- BaMgBiH [P4/nmm, no. 129]: vdW-DF3-opt1 theoretical E<sub>g</sub> 0.59 eV
- SrAg3Al2 [P6/mmm]: DFT-r2SCAN theoretical E<sub>g</sub> 0.00 eV
- β-ZrSi [Cmcm, no. 63], [010] axis strained uniaxially by -1.2%: DFT-PBEsol theoretical E<sub>g</sub> 0.00 eV [experiment: unstrained ZrSi (B27, Pnma): band gap = 0 eV (metallic, no gap)]
- Hg3ZnSe2STe [Cm]: TPSSh theoretical E<sub>g</sub> 0.34 eV
- CsKH2I4 [I422]: SOGGA11-X theoretical E<sub>g</sub> 6.00 eV
- ordered MgS<sub>0.5</sub>Se<sub>0.5</sub> [P-4m2, no. 115], +2.4% strain along the [001] axis, no transverse cell relaxation: TASK theoretical E<sub>g</sub> 4.95 eV
- CaPdAlSi<sub>2</sub> [I-4m2, no. 119], under biaxial strain of +1.2% in the (100) plane: DFT-HSE06 theoretical E<sub>g</sub> 0.00 eV
- YScGe2O7 [C2], -2.4% biaxial strain in the (001) plane, other dimensions held: DFT-PBEsol theoretical E<sub>g</sub> 4.21 eV
- Ti<sub>2</sub>PtNiGe<sub>2</sub> [R3m, no. 160], [0001] axis strained uniaxially by -1%: DFT-HSE06 theoretical E<sub>g</sub> 1.19 eV
- rock-salt ZnO: DFT-HSE06 theoretical E<sub>g</sub> 2.74 eV [experiment: ZnO (hexagonal): band gap = 3.2 eV (300 K, direct)]
- Ca<sub>3</sub>Sn<sub>2</sub>PbTe<sub>6</sub> [C2/m, no. 12], under biaxial strain of +1% in the (001) plane: DD-r2SCANH+SOC theoretical E<sub>g</sub> 0.24 eV
- Ti<sub>2</sub>PtS<sub>3</sub>Se<sub>3</sub> [P3m1, no. 156], in the Sn<sub>2</sub>PtS<sub>3</sub>Se<sub>3</sub> lattice: HSE06+D3(BJ) theoretical E<sub>g</sub> 0.47 eV
- Zr<sub>3</sub>CoZn<sub>2</sub> [P4/mmm, no. 123]: HSEsol (remark: not the ground state; doubtful) theoretical E<sub>g</sub> 0.00 eV
- CdAs2PbO6 [R3], on the lattice of CdSb2PbO6: DFT-r2SCAN theoretical E<sub>g</sub> 1.25 eV
- Ir<sub>4</sub>P<sub>4</sub>Te<sub>3</sub>S [R3, no. 146], under biaxial strain of +1.5% in the (0001) plane: DFT-HSE06 theoretical E<sub>g</sub> 1.71 eV
- SnHfO3 [R3m]: DD-r2SCANH theoretical E<sub>g</sub> 4.35 eV